DFT results

GGA-PBEsol run on HfSiC2 (space group P3m1), +0.8% biaxial strain in the (0001) plane finished: electron effective mass = 0.33 m_e
GGA-PBEsol run on antifluorite K2Se (space group Fm-3m), on the lattice of K2S finished: electron effective mass = 0.31 m_e
GGA-PBE run on NaCl-type sodium iodide finished: electron effective mass = 0.27 m_e
GLLB-SC run on rutile tin dioxide (space group P4_2/mnm, tetragonal), at 12 GPa finished: electron effective mass = 0.27 m_e [experimental value: SnO2 (P42/mnm) at ambient pressure: electron mass 0.3 m_e (density-of-states)]
GGA-PBEsol run on potassium telluride (K2Te) (space group Fm-3m, cubic) finished: electron effective mass = 0.29 m_e
GGA-PBEsol run on ordered MgTe0.75Se0.25 (space group Cm, monoclinic) finished: electron effective mass = 0.20 m_e
GGA-PBEsol run on cubic boron arsenide (space group F-43m, cubic) finished: electron effective mass = 0.29 m_e
GGA-PBEsol run on cristobalite-type boron phosphate (space group I-4, tetragonal) finished: electron effective mass = 0.58 m_e